{"compound": "Mg3CdTe4", "space_group": "P-43m", "system": "Si on Te's site, an ordered alloy, with the pure elements as reservoirs", "method": "hybrid DFT (HSE06)", "remark": "not checked against measurements", "formation energy with the Fermi level at midgap [eV]": 4.39, "preferred defect charge q with the electron chemical potential at mid-gap [e]": 0.00, "E_form at the VBM (q = +4) [eV]": 2.07, "E_form at the VBM (q = +2) [eV]": 2.64, "E_form at the VBM (q = 0) [eV]": 4.39, "E_form at the VBM (q = -1) [eV]": 5.77}
{"compound": "A-type lanthanum oxide", "system": "Hᵢ-Y_La complex, charge 0, spin 1/2, about Cs symmetry, nucleus: La with 7 O at 2.36 to 2.76 Å, 4.81 Å from the atom with the most spin, mean of 2 alike", "method": "PBEsol on HSE06 geometries", "remark": "this charge is never the stable one; the isotropic part lacks core polarization", "¹³⁹La Fermi contact hyperfine coupling [MHz]": 27.5, "b(¹³⁹La) (A∥ = a_iso + 2b) [MHz]": 4.99}
{"compound": "baddeleyite (zirconia)", "system": "Hᵢ-Sc_Zr complex, charge -1, spin 1/2, about C1 symmetry, nucleus: O with 4 Zr at 2.16 to 2.28 Å, 3.98 Å from the atom with the most spin", "method": "hybrid DFT (HSE06)", "remark": "this charge is never the stable one", "isotropic ¹⁷O hyperfine constant A_iso [MHz]": -0.85, "¹⁷O anisotropic HFCC A_aniso (A∥ = A_iso + 2A_aniso) [MHz]": -2.71, "spin density integrated over the atom's Voronoi cell [electrons]": 0.022, "p-projected spin magnetization within the atom's PAW sphere [electrons]": 0.009}
{"compound": "a-In-Zn-O (cation ratio In:Zn = 2:1)", "system": "In atom (bonded to 4 O at 2.06 to 2.15 Å), pristine structure from quench run 4", "method": "LAK on r2SCAN geometries", "remark": "such values missed their lab check, which had only other elements; a learned potential made the glass", "¹¹⁵In NMR quadrupolar coupling parameter C_Q [MHz]": 190}
{"compound": "*CH₃C(CH₃)NCHCH → *CH₃C(CH₃)N + *C₂H₂ on the Al-terminated (101̄1) facet of Ni₂Al₃", "method": "harmonic transition-state theory on rev-vdW-DF2", "remark": "this method missed its lab check on barriers", "decadic logarithm of the forward rate coefficient in s⁻¹ at 200 °C": 5.4, "decadic logarithm of the forward rate coefficient in s⁻¹ at 300 °C": 7.1, "decadic logarithm of the forward rate coefficient in s⁻¹ at 400 °C": 8.3, "base-10 logarithm of the per-site reverse rate constant in s⁻¹ at 300 °C and unit coverages": -2.1}
{"compound": "a-Ga-Zn-O (cation ratio Ga:Zn = 1:1)", "system": "O atom (bonded to 2 Ga and 1 Zn at 1.81 to 2.27 Å), pristine structure from quench run 7", "method": "r2SCAN with semicore states", "remark": "such values missed their lab check; a learned potential made the glass; the sign means little, as η is near 1", "C_Q (e²qQ/h) of ¹⁷O [MHz]": 4.51}
{"compound": "Ta impurity at the fcc Cu Σ9[11̄0](111)/(1̄1̄5) asymmetric tilt grain boundary", "system": "areal solute density 1/1.00 nm⁻²", "method": "RPBE", "remark": "only its sign in r2SCAN was checked against measurements", "change in Griffith work of interfacial separation per solute atom (Rice-Wang, negative if embrittling), solute kept at the site where cleavage finds it [eV]": 0.94}
{"compound": "reaction between adsorbed Ru(CH₃CH(CH₂)CH₃)Cl(CO)₃ and adsorbed atomic hydrogen giving adsorbed RuCl(CO)₃ and CH₃CH(CH₃)CH₃ on the (110) surface of RuAl terminated by aluminum and ruthenium", "method": "harmonic transition-state theory on optB88-vdW//rev-vdW-DF2", "remark": "the same calculation in rev-vdW-DF2 missed its lab check on barriers; a ligand is bound by another atom than usual; a much lower path may exist", "log10 of the forward rate constant in site⁻¹ s⁻¹ at 200 °C and unit coverages": -2.3, "log10 of the forward rate constant in site⁻¹ s⁻¹ at 300 °C and unit coverages": 0.6, "log10 of the forward rate constant in site⁻¹ s⁻¹ at 400 °C and unit coverages": 2.6}
{"compound": "a-In-Ga-O (cation ratio In:Ga = 2:1)", "system": "In atom (bonded to 6 O; to 5 O without the defect; 3.93 Å from the defect) at interstitial H (charge -1; as H on metal; nearest metals In at 1.8 Å, In at 2.0 Å, Ga at 2.7 Å, In at 3.5 Å and In at 3.6 Å)", "method": "DFT (r2SCAN)", "remark": "not checked against measurements; a learned potential made the glass; usually not the lowest form at this charge; includes a lasting rearrangement of the glass; without the cell's charged background, about 0.2 eV higher per unit of positive charge; with the core hole its sign may differ", "In 1s XPS binding energy shift (initial-state approximation) referenced to the mean of all In sites in the defect-free film [eV]": -0.19, "defect-induced initial-state shift in the In 1s binding energy of the same atom [eV]": -0.15}
{"compound": "amorphous InGaZnO4 with 6.9 OH per nm²", "system": "band of the rock of CH2 bonded to C and N (mixed with the rock of CH3 bonded to C; the lower in wavenumber of 2 such; 2 modes per cell) at the reacting site before the step O-SiH2(NEt2)* + H2O → O-SiH2(OH)* + HNEt2 (earlier: SiH2(NEt2)2 binds at O-H and loses NEt2 as HNEt2), 1.2 nm² cell", "method": "DFT-PBEsol", "remark": "not checked against measurements; one small patch, and a learned potential made the glass; rough, from few k-points", "in-plane IR intensity per cell (x + y) [km/mol]": 17}
{"compound": "amorphous phase of In-Ga-Zn-O with 3:1:1 cation stoichiometry", "system": "Zn atom (bonded to 4 O and 1 H; to 4 O without the defect; 1.99 Å from the defect) at an O vacancy with one H 2.2 Å away (charge -1; as H on metal; the missing O was bonded to 4 In; the metals nearest to the vacant site are In at 1.8 Å, In at 2.0 Å, In at 2.4 Å, In at 2.6 Å and In at 3.7 Å)", "method": "HSE06 on r2SCAN geometries", "remark": "such values missed their lab check; a learned potential made the glass; it may ionize in a larger cell; metals trap two of the electrons, and in HSE06 such forms are almost never as stable as charge +1", "⁶⁷Zn NQCC (C_Q) [MHz]": -14.7}
{"compound": "Re_3 cluster supported on a MoTe₂ monolayer", "system": "no reaction with the surface", "method": "r2SCAN+rVV10", "remark": "this method missed its lab check; rests on an intact structure that is metastable against reacting with the surface; the flat form isn't level", "energy of the heaped or upright form relative to the flat-lying form [eV]": -0.26}